First-principles data

At the DD-r²SCANH with spin-orbit coupling level, zinc-blende AlAs (space group F$\bar{4}$3m) shows an excess of the least direct gap over the band gap by DD-r2SCANH of 0.87 eV.

According to r2SCAN, monoclinic Bi$_{2}$Te$_{4}$O$_{11}$ has a static dielectric constant of 26.9.